ZrTaNb<sub>4</sub>N<sub>6</sub> (zirconium tantalum niobium nitride) (space group C2/m, #12), biaxially strained by -1% in the (100) plane / r²SCAN / longest distance from Zr to its first shell of neighbours 2.253 Å / strain normal to the (100) plane 1.041 %
ordered Hf<sub>0.5</sub>Zr<sub>0.5</sub>Si (space group P2<sub>1</sub>/m, #11), biaxially strained by -0.5% in the (001) plane / PBE / longest distance from Zr to its first shell of neighbours 2.914 Å / strain normal to the (001) plane 0.414 %
ZrSnSi<sub>2</sub>O<sub>8</sub> (space group Immm, #71), biaxially strained by -1.5% in the (001) plane / PBEsol / longest distance from Zr to its first shell of neighbours 2.097 Å / strain normal to the (001) plane 0.296 %
Pb<sub>2</sub>ZrSnO<sub>6</sub> (lead zirconium tin oxide) (space group Pmm2, #25), under uniaxial strain of -1.5% in the [100] direction / r²SCAN / longest distance from Zr to its first shell of neighbours 2.184 Å / mean transverse strain 0.416 %
ZrPtSi<sub>2</sub> (zirconium platinum silicide) (space group Pmn2<sub>1</sub>, #31), biaxially strained by +2.4% in the (010) plane / PBE / longest distance from Zr to its first shell of neighbours 3.620 Å / strain normal to the (010) plane -2.380 %
ZrMo<sub>5</sub>N<sub>6</sub> (zirconium molybdenum nitride) (space group C2/m, #12), biaxially strained by +3% in the (010) plane / PBEsol / longest distance from Zr to its first shell of neighbours 2.285 Å / strain normal to the (010) plane -1.995 %
Ba<sub>3</sub>ZrTi<sub>2</sub>O<sub>9</sub> (barium zirconium titanium oxide) (space group Amm2, #38), under uniaxial strain of -2% in the [100] direction / PBE / longest distance from Zr to its first shell of neighbours 2.267 Å / mean transverse strain 0.959 %
ordered Co<sub>2</sub>Hf<sub>0.5</sub>Zr<sub>0.5</sub>Si<sub>2</sub> (space group C2/m, #12), biaxially strained by -0.75% in the (100) plane / PBE / longest distance from Zr to its first shell of neighbours 3.056 Å / strain normal to the (100) plane 0.562 %